DFT results

We ran rev-vdW-DF2 on Ta(CH3) adsorbed on Al-terminated Al3Ta(110) precovered with 17.9 Ta per nm² (1.4 nm² cell) (remark: the surface itself rearranges; the layer rearranges into a lower form than its reference) and found that its nearest-neighbor distance from adsorbate Ta to surface Ta is 2.68 Å, its nearest-neighbour C_ads–Ta_surf distance is 2.29 Å, its Ta–C bond distance in the adsorbate is 2.43 Å and its maximum C–H bond distance in the adsorbate is 1.12 Å.

We ran HSE06 hybrid DFT on the Nb-Sc pair ($\mathrm{Nb_{Hf}}$–$\mathrm{Sc_{Hf}}$) in monoclinic hafnium oxide (P2$_1$/c) (charge +1, spin 1/2, about C1 symmetry, nucleus: O with 2 Hf at 2.15 to 2.23 Å and 1 Sc at 2.19 Å, with the most spin) and found that its principal component of A(¹⁷O) with the smallest absolute value is 76.1 MHz, its ¹⁷O principal hyperfine coupling constant (middle by magnitude) is 76.8 MHz, its oxygen-17 hyperfine interaction tensor eigenvalue farthest from zero is -287 MHz and its core contribution to the ¹⁷O Fermi contact term is 103 MHz.

We ran r2SCAN on r2SCAN+rVV10 geometries on a Hf atom (bonded to 4 N) of intact adsorbed Hf(NEtMe)4 on bare NiSi(010), in the setting Pnma, whose b is the shortest axis (coverage 0.44 per nm²) (remark: the thin slab distorts; the surface is metastable, as it has a lower form) and found that its atoms-in-molecules (AIM) charge on Hf in the ground state is 2.24 e, its QTAIM charge of Hf in the presence of the core hole, including the hole's charge is 1.96 e and its ΔN$_{Bader}$ of the adsorbate (core-hole state minus ground state, overestimates charge transfer) is 1.02.

We ran RPBE on O interface diffusion at the Cu(111) ∥ α-Al$_2$O$_3$(0001) CSL interface (Al-terminated) (domain-matched at 13:4 surface unit cells, 13.9° twist, Al$_2$O$_3$ carrying strains of -4.2% and -4.2%) (remark: the same calculation in r2SCAN missed its lab check; an idealized interface; the cell's two interfaces act on each other across the thin layer) and found that its E$_{segr}$ vs the solute in its ground-state site in bulk Cu (<0 = bound) is -2.77 eV.

We ran HSE06 hybrid DFT on an O vacancy near the interface of amorphous Al2O3 on bixbyite In2O3(001) (2.5 Å into the bixbyite In2O3 from interface 2, at a site bonded to 4 In) (remark: one site in one model; one charge is only metastable; this method missed its lab check; includes rebonding) and found that its vertical level above valence band of bixbyite In2O3 (charge +2 to +1) is 3.21 eV, its Franck-Condon relaxation energy in charge state +1 after the vertical transition from +2 is 0.47 eV, its vertical level above valence band of bixbyite In2O3 (charge +1 to +2) is 1.85 eV, its Franck-Condon relaxation energy in charge state +2 after the vertical transition from +1 is 0.89 eV and its mass-weighted displacement ΔQ between charge states +2 and +1 is 6.3 amu^½ Å.

We ran DD-r2SCAN on the B-Mg pair ($\mathrm{B_{Ga}}$–$\mathrm{Mg_{Ga}}$) in hexagonal gallium nitride (lowest-energy configuration for each charge state) (remark: not checked against measurements) and found that its min eig(P$_{ij}$), elastic dipole tensor, q = -1, E$_F$ − E$_{VBM}$ = 0 (positive for expansion) is -14.6 eV, its middle principal elastic dipole moment at charge -1, Fermi level at VBM (sign convention: positive expands the crystal) is -12.2 eV and its P$_{max}$(q = -1, E$_F$ = E$_{VBM}$), largest eigenvalue of the elastic dipole tensor (positive = expansion) is -11.9 eV.

We ran r2SCAN meta-GGA on an O atom (bonded to 3 Ga; 2.92 Å from the defect) at an O vacancy (charge +2; the missing O was bonded to 1 In and 3 Ga; nearest metals In at 2.0 Å, Ga at 2.3 Å, Ga at 2.3 Å, Ga at 2.6 Å and Ga at 3.4 Å) in amorphous In-Ga-Zn-O (In:Ga:Zn = 1:2:1) (remark: not checked against measurements; a learned potential made the glass; includes a lasting rearrangement of the glass; without the cell's charged background, about 0.2 eV higher per unit of positive charge; with the core hole its sign may differ) and found that its initial-state chemical shift of the O 1s binding energy from its mean in the defect-free film is 0.50 eV and its initial-state O 1s core-level binding energy shift relative to the same atom in the defect-free structure is 0.18 eV.

We ran r2SCAN with HSE06 band edges on interstitial Ta in InAl3P4 (P-43m) (an ordered alloy, in the growth that favours it most, with chemical potentials relative to the elements of -1.29 eV for Ta) (remark: a lower state may be missing; an unsure finite-size correction; not checked against measurements) and found that its formation energy E$_f$ of the defect with charge +4 for a Fermi level at the top of the valence band is 2.02 eV and its formation energy E$_f$ of the defect with charge +3 for a Fermi level at the top of the valence band is 2.38 eV.